First-principles data

* In₂Al₅P₃As₄ [R3m, rhombohedral], at a pressure of 2 GPa: DFT-r2SCAN volumetric strain -2.476 %
* SiBi4Te7 [P-3m1], at 8 GPa: r2SCAN+rVV10 volumetric strain -14.04 %
* chalcopyrite CdSiAs₂, at a pressure of 2 GPa: DFT-HSE06 volumetric strain -2.682 %
* ordered YAs₀.₅Sb₀.₅ [P3m1, trigonal], at a pressure of 6 GPa: DFT-r2SCAN volumetric strain -7.113 %